[r²SCAN+rVV10] B3 beryllium selenide: effective mass of electrons = 0.35 m_e
[r²SCAN+rVV10, without spin-orbit coupling, over all directions] monoclinic LiLa(CN2)2 [P2_1/m, monoclinic]: effective mass of electrons = 3.01 m_e